Simulation summary

Compound, Space group, Case, Method, Remark, Result
Ru self-diffusion along the coincidence interface of Ru(0001) with Al-terminated α-Al2O3(0001), -, "commensurate 3:1 interface supercell, rotated 30°, Al2O3 strained -1.6%/-1.6%", PBEsol, the same calculation in r2SCAN missed its lab check; an idealized interface; not relaxed in its magnetic state; the cell's two interfaces act on each other across the thin layer, energy of formation of a Ru vacancy 1.30 eV
amorphous-phase In2O3, -, "O atom (bonded to 4 In; 3.01 Å from the defect) at an O vacancy with one H 3.3 Å away (charge -1; as H on metal; the missing O was bonded to 3 In; the metals nearest to the vacant site are In at 1.4 Å, In at 1.9 Å, In at 2.3 Å, In at 3.1 Å and In at 3.8 Å)", r2SCAN, "not checked against measurements; a learned potential made the glass; metals trap two of the electrons, and in HSE06 such forms are almost never as stable as charge +1; without the cell's charged background, about 0.2 eV higher per unit of positive charge; with the core hole its sign may differ", initial-state oxygen 1s core-electron binding energy minus its mean value in the film without defects -0.35 eV; initial-state O 1s core-level binding energy shift relative to the same atom in the defect-free structure 0.01 eV
GaAs (gallium arsenide), -, "pair made of antisite arsenic on the gallium sublattice and a tellurium-for-arsenic substitution (AsGa–TeAs), charge 0, spin 1/2, about C3v symmetry, nucleus: As with 4 Ga at 2.45 to 2.46 Å, 6.15 Å from the atom with the most spin, mean of 6 alike", HSE06, -, atomic spin population (Voronoi partitioning) 0.006 electrons; atomic s spin population ρ_s (PAW sphere) 0.002 electrons; N_p↑ − N_p↓ in the atom's PAW sphere 0.001 electrons
molybdenite (MoS2), No. 194, "pair made of a fluorine-for-sulfur substitution and a hydrogen interstitial defect (F_S–H_i), 2H polytype, at the measured lattice, charge -1, Cs symmetry, atom: the defect's F, with 1 H and 1 Mo as neighbours", r2SCAN, -, "largest wavenumber from the one-atom partial Hessian (rest of the lattice frozen) 389 cm-1; second-highest vibrational wavenumber from the single-atom partial Hessian (all other atoms frozen) 276 cm-1; ν̃_E (softest axis, all other atoms fixed) 182 cm-1"
Mo(100) + 1.3 H/nm² (adsorbed on the bare surface), -, "reaction 1/2 H2(g) → H(surface), surface unit cell of 0.79 nm²", RPBE//r²SCAN+rVV10, r2SCAN+rVV10 missed its lab check; r2SCAN+rVV10's magnetism here may be an artefact, "cumulative average reaction energy up to this coverage, starting from zero -0.63 eV"
WC (tungsten carbide), No. 187, "WC prototype, fully relaxed shear in the (11-20)[0001] slip system", r2SCAN, -, true shear stress at a shear strain of 21% 42.4 GPa; true shear stress at a shear strain of 24.5% 41.6 GPa; true shear stress at a shear strain of 28% 38.9 GPa
bare wurtzite ZnO(10-10), -, "Cl atom (in Cl3Si; bonded to Si; Cl-Si 2.07 Å; one of 2 alike) of the adsorbed product of the step Si2Cl6 → SiCl3* + SiCl3* (SiCl3 = trichlorosilyl), coverage 0.75 per nm²", PBEsol ΔSCF on r²SCAN+rVV10 geometries, not checked against measurements; the product may have lower forms, Cl 2p3/2 core-electron binding energy shift (ΔCEBE) relative to Cl bound to Si in an isolated Si2Cl6 molecule -1.91 eV
TaN (tantalum nitride), No. 189, "He bound to the N vacancy, He with 3 Ta and 1 N neighbors, including vacancy formation, chemical potentials from gaseous He and pure N", r²SCAN+rVV10 on rescaled r²SCAN geometries, not checked against measurements, solution energy E_sol excluding zero-point energy 7.72 eV; solution energy including r2SCAN zero-point energy 7.84 eV
amorphous In-Ga-O with In:Ga = 1:1, -, "Ga atom (bonded to 5 O at 1.87 to 2.05 Å), melt-quench model no. 6, without defects", LAK on r²SCAN geometries, such values missed their lab check; a learned potential made the glass, ⁷¹Ga NMR quadrupolar coupling parameter C_Q 17.5 MHz
ferroelectric orthorhombic HfO2, -, "pair made of an aluminum-for-hafnium substitution and a hydrogen interstitial defect (Al_Hf–H_i), charge -1, spin 1/2, about C1 symmetry, nucleus: Hf with 7 O at 2.05 to 2.44 Å, with the most spin", PBEsol on HSE06 geometries, this charge is never the stable one; the electron may be partly the host's own, atomic spin population (Voronoi partitioning) 0.244 electrons
MoN (molybdenum nitride), No. 62, "oxygen diffusing interstitially, kick-out configuration with O in place of N at the energy minimum, transport along the fastest axis [010]", RPBE + harmonic transition-state theory on rescaled r²SCAN geometries and vibrations, "not checked against measurements; the lowest interstitial has a host atom off its site, which may take a high barrier to reach; in the undisturbed crystal it would dissolve less, bind to vacancies much more strongly and perhaps move faster; the small cell strains the saddle, raising its energy; one saddle of the network is mostly a move of host atoms, with an assumed prefactor; one hop wasn't confirmed by a DFT saddle, so a barrier may be higher; a lower path may have been missed; most of the impurity would be trapped at vacancies, so a measured diffusivity would be lower; reaching this path from the most stable site may cost more", log10 of the diffusion coefficient in m²/s at 100 °C -38.7; log10 of the diffusion coefficient in m²/s at 400 °C -24.7; log10 of the diffusion coefficient in m²/s at 800 °C -18.2; diffusion activation energy Q (from the slope of the Arrhenius plot at 400 °C) 2.33 eV; base-10 logarithm of the Arrhenius prefactor for diffusion in m²/s at 400 °C -7.3
luzonite Ga3AlAs4, P-43m, "O on As's site, an ordered alloy, in the growth that favours it most, with chemical potentials relative to the elements of -5.28 eV for O and -0.9 eV for As", r²SCAN with HSE06 band edges, an unsure finite-size correction; not checked against measurements, defect formation energy at the valence band maximum (q = -3) 8.85 eV
amorphous Ga2O3, -, "Ga atom (bonded to 4 O; 3.29 Å from the defect) at an O vacancy (charge 0; the missing O was bonded to 3 Ga; nearest metals Ga at 1.4 Å, Ga at 1.7 Å, Ga at 2.3 Å, Ga at 3.3 Å and Ga at 3.4 Å)", r2SCAN, not checked against measurements; a learned potential made the glass; includes a lasting rearrangement of the glass; with the core hole its sign may differ, initial-state gallium 1s core-electron binding energy minus its mean value in the film without defects -0.06 eV; initial-state Ga 1s core-level binding energy shift relative to the same atom in the defect-free structure 0.17 eV
amorphous In-Ga-Zn oxide (In:Ga:Zn = 2:1:2), -, "Ga atom (bonded to 4 O; 3.16 Å from the defect) at two interstitial H from a split H2 (charge 0; as one H on metal and a hydroxyl; the metals nearest to either H are Zn at 1.6 Å, In at 2.7 Å, In at 2.8 Å, Zn at 2.8 Å and In at 3.1 Å)", LAK on r²SCAN geometries, "such values missed their lab check; a learned potential made the glass; the sign means little, as η is near 1", ⁷¹Ga NMR quadrupolar coupling parameter C_Q 18.1 MHz
InGaAs2 (indium gallium arsenide), -, "As knock-on, CuAu-type ordered zinc blende, 2 Ga + 2 In nearest neighbours, 144-atom supercell, 0 K, PKA ≈3° from [1-1-1] and 66° from the nearest bond, impact parameter 2.3 Å to the As atom 3.7 Å ahead along the path", r²SCAN molecular dynamics, not checked against measurements, stored energy E_stored of the relaxed displacement damage from a primary knock-on atom of 10.9 eV 6.05 eV; stored energy E_stored of the relaxed displacement damage from a primary knock-on atom of 11.9 eV 6.17 eV
α-Al2O3, R-3c, "C on O's site next to Ga on Al's site, charge -1, spin 1/2, about C1 symmetry, nucleus: Al with 5 O at 1.85 to 2.10 Å and 1 C at 1.98 Å, 1.98 Å from the atom with the most spin", HSE06, the isotropic part lacks core polarization, ²⁷Al Fermi contact coupling A_iso 44.5 MHz; b(²⁷Al) = (A_∥ − A_iso)/2 5.85 MHz
amorphous InGaZnO4 with 6.9 OH/nm², -, "band of the Al-O stretch of OH bonded to Al and Zn (mixed with the Al-O stretch of OH bonded to Al and In; one mode per cell) at the reacting site after the step O-AlCl2* + H2O → O-AlCl(OH)* + HCl (earlier: AlCl3 monomer binds at O-H and loses Cl as HCl), 1.2 nm² supercell", r²SCAN+rVV10, "one small patch, and a learned potential made the glass; noisy force constants; the product may have lower forms", bond-parallel Cartesian force constant k_∥ between the two bonded atoms 13.4 eV/Å²; share of the assigned vibration in the band 46 %
amorphous In-Ga-O with In:Ga = 1:5, -, hydroxyl's O at interstitial H (charge +1), LAK ΔSCF on r²SCAN geometries, "a learned potential made the glass; without the cell's charged background, about 0.2 eV higher per unit of positive charge; some sites include a lasting rearrangement of the glass", "chemical shift of the O 1s binding energy with respect to its average in the defect-free film, averaged over the 4 O atoms bound to 1 In and 2 Ga 1.53 eV"
a-SiO2 with 2.1 OSiMe3/nm² and 2.1 OH/nm², -, "C atom (in C11H20O2; bonded to 2 C and O) of reacted 2,2,6,6-tetramethyl-3,5-heptanedione (enol) (turned into C12H23O2 (with CH3 from the slab, on Si)), adsorbed at an areal density of 0.69/nm²", PBEsol ΔSCF on r²SCAN+rVV10 geometries, "its lab check passed, but had no case like this; one small patch, and a learned potential made the glass; the surface is metastable, as it has a lower form; other products may be lower", "E_B(C 1s) (adsorbate-free surface E_vac = 0, calibrated to one experimental line) 290.54 eV"
Ge (Fd-3m) with Cd on 0.781% of the Ge sites (3.4×10²⁰ cm⁻³), -, "periodic array of neutral dopants, at the undoped r2SCAN lattice, no spin-orbit coupling, conduction band edge taken at L", TASK on r²SCAN geometries, the same calculation in HSE06 missed its lab check; the band edge that is followed isn't the host's outermost in this method, "calculated energy gap change due to doping, between the band edges of host character -0.178 eV"
GaN (gallium nitride), -, "pair made of a tin-for-gallium substitution and the nitrogen self-interstitial (Sn_Ga–N_i), charge 0, C1 but nearly Cs symmetry, local vibrational mode: the 3rd highest of 4, in a phonon gap", HSE06 at r²SCAN's lattice, "its lab check passed, but had no case like this", harm. freq. 527 cm-1
gas-phase oxidative addition Cu(hfac) + N2H4 → Cu(hfac)(NH2)2, -, hfac: hexafluoroacetylacetonate, transition-state theory with Eckart tunneling on PBE0-D3(BJ)//ωB97X-D3(BJ), the same calculation in ωB97M-V missed its lab check on rates; spin-contaminated; may be far slower at low pressure; the pair may be trapped as a complex, log10 of the high-pressure-limit rate constant (cm³ molecule⁻¹ s⁻¹) at 100 °C -17.1; log10 of the high-pressure-limit rate constant (cm³ molecule⁻¹ s⁻¹) at 200 °C -16.6; log10 of the high-pressure-limit rate constant (cm³ molecule⁻¹ s⁻¹) at 300 °C -16.2; log10 of the high-pressure-limit rate constant (cm³ molecule⁻¹ s⁻¹) at 400 °C -15.8
"hydrogenated amorphous silicon, with 10% H (modelled as H12Si108)", -, "reaction Si-Si + CH3OH → Si-OCH3 + H-Si of one molecule with one Si-Si bond, at one 2.43 Å bond picked for a low product, with the attacked Si bonded to 4 Si, and the leaving Si to 4 Si at angles of 62°, 91° and 119° to the bond", r²SCAN+rVV10, "barely checked against measurements; a learned potential made the glass; other bonds change too; some cells of the glass have a lower form; probably about 0.2 eV too low, to judge by coupled cluster on molecules; a higher saddle may lie on the way", transition-state energy relative to the gas-phase molecule and pristine glass 1.61 eV
(100)-oriented freestanding β-Ga2O3 (C2/m) film 6 cation layers thick, -, "subsurface-doped with 1 Al for Ga per 35 Å² cell (second cation layer), 2×1, clean, cell for indices 12.2 × 3.0 × 5.8 Å", r²SCAN+rVV10, not checked against measurements, "mean change on doping in the bond vectors of cation layer 1, counted from the face near the dopants 0.02 Å; mean change on doping in the bond vectors of cation layer 2, counted from the face near the dopants 0.04 Å; mean change on doping in the bond vectors of cation layer 3, counted from the face near the dopants 0.01 Å; mean change on doping in the bond vectors of cation layer 4, counted from the face near the dopants 0.00 Å; mean change on doping in the bond vectors of cation layer 5, counted from the face near the dopants 0.00 Å; mean change on doping in the bond vectors of cation layer 6, counted from the face near the dopants 0.00 Å"
aqueous cleavage of the Ge-O bond of Ge(GeH3)3-OGeH3 (a cluster model of germanium's native oxide) by acid hydrolysis with H3O⁺, -, "explicit solvation by 3 further H2O, 1 mol dm⁻³ etchant, by an associative mechanism", ωB97M-V/SMD//B3LYP-D4, this method missed its lab check, electronic energy change on forming the reactant complex from the isolated reactants -55.5 kJ mol⁻¹; electronic energy of the adduct intermediate relative to the separated reactants -48.3 kJ mol⁻¹; electronic energy of TS2 (Ge-O bond cleavage and H transfer) relative to the separated reactants -33.4 kJ mol⁻¹; ΔE_elec of the product complex vs. separated reactants -52.8 kJ mol⁻¹
CH3O* → CH3* + O* on θ-CuAl2(101) (Al/Cu-terminated), -, -, r²SCAN+rVV10//rev-vdW-DF2, the same calculation in rev-vdW-DF2 missed its lab check, activation energy from the adsorbed reactant 1.44 eV
a single Ru adatom at a B step (with a triangular microfacet) of Hf(0001), -, -, transition-state theory on r²SCAN+rVV10 with PBEsol's prefactor, "this method missed its lab check on barriers; the adatom is metastable, as it's lower once it enters or rearranges the surface; the program warned about an electronic state; the slab's magnetism may be an artefact; the prefactor is assumed, and may be tenfold off", step-down rate per path via exchange with a step-edge atom at 25 °C 1.4e+07 s⁻¹; step-down rate per path via exchange with a step-edge atom at 100 °C 1.6e+08 s⁻¹; step-down rate per path via exchange with a step-edge atom at 250 °C 2.8e+09 s⁻¹; step-down rate per path via exchange with a step-edge atom at 400 °C 1.3e+10 s⁻¹
HfSiO4, No. 141, argon interstitial defect (Ar_i), DD-RSH-CAM, -, distance between Ar and its nearest neighbor O in the 0 charge state 2.28 Å; distance between Ar and its nearest neighbor O in the -2 charge state 2.34 Å
"aqueous conversion of [Ti(C2H4NO2)(OH)(H2O)3]²⁺ (octahedral, singlet, ligand bound by 1 O on N and 1 carbonyl O, protonated at amide N) to [Ti(C2H4NO2)(OH)(H2O)4]²⁺ (pentagonal bipyramidal, singlet, ligand bound by 1 O on N and 1 carbonyl O, protonated at amide N)", -, "balanced by liquid water; ligand, in any protonation state: acetohydroxamate", ωB97M-V/SMD//B3LYP-D4 with 12 explicit outer waters and a learned potential's vibrations, not checked against measurements; unsure by about 10 kJ/mol, standard ΔG at 25 °C 26.0 kJ mol⁻¹
reaction Ti(CH3)Cl3(g) + SiH3N(CH3)2(g) → Ti(N(CH3)2)Cl3(g) + SiH3CH3(g) (ligand exchange), -, -, ωB97X-D3(BJ), -, "length of the reacting Ti–C bond in the first reactant 2.01 Å; Mayer bond order in reactant 1 of the Ti–C bond involved in the reaction 1.20; Hirshfeld atomic charge on titanium in reactant 1 0.45 e; length of the silicon–nitrogen bond that reacts in the second reactant 1.72 Å; Si-N Mayer BO (reacting bond, reactant 2) 1.11; q_Hirshfeld(Si) in reactant 2 0.34 e"
MgO (magnesium oxide), -, "pair made of a boron-for-magnesium substitution and a titanium-for-magnesium substitution (BMg–TiMg), charge +2, spin 1/2, about C1 symmetry, nucleus: Ti with 6 O at 1.97 to 2.15 Å, part of the defect and with the most spin", r²SCAN on HSE06 geometries, "transition-metal guests' couplings missed their lab check; the orbital term is left out, and may be large; in a test radical the isotropic part was over 25% off the all-electron value", ⁴⁷Ti anisotropic hyperfine coupling b (A∥ = a + 2b) 16.3 MHz
amorphous In-Zn-O with In:Zn = 1:5, -, nearest metal to an H on metal at an O vacancy holding two H (charge +2), r2SCAN, such values missed their lab check; a learned potential made the glass; some sites include a lasting rearrangement of the glass, average magnitude of C_Q(⁶⁷Zn) over 5 such Zn sites 13.5 MHz; smallest absolute ⁶⁷Zn quadrupole coupling constant C_Q among 5 sites occupied by Zn 6.3 MHz; largest absolute ⁶⁷Zn quadrupole coupling constant C_Q among 5 sites occupied by Zn 22.6 MHz; spread (1 s.d.) in the absolute value of the nuclear quadrupole coupling constant C_Q of ⁶⁷Zn among 5 sites where the atom is zinc 6.0 MHz